Simulation summary

Rb$_5$Cl$_2$F$_3$ (space group C2/m) was studied in r2SCAN+rVV10, where its calculated band gap equals 5.67 eV.

Bi$_4$In$_2$Ca$_3$ (space group Pnnm) was studied in r2SCAN+rVV10, where its calculated band gap equals 0.00 eV.

Sr2IrPt3As4 (space group P-4m2) was studied in r2SCAN, where its calculated band gap equals 0.00 eV.

Gd2HgC2 (space group C2/c) was studied in r2SCAN, where its calculated band gap equals 0.00 eV.

GaIr$_2$MgSr$_2$ (space group Ibam) was studied in r2SCAN, where its calculated band gap equals 0.00 eV.

Nb$_3$NaCl$_8$ (space group R$\bar{3}$m) was studied in HSE06, where its calculated band gap equals 1.75 eV.

Within HSE06, FeAgNaBr$_5$ (space group C2/c) is found to have a calculated band gap of 1.60 eV.

Within r2SCAN, Zn$_2$NbHf (space group P4/mmm) is found to have a calculated band gap of 0.00 eV.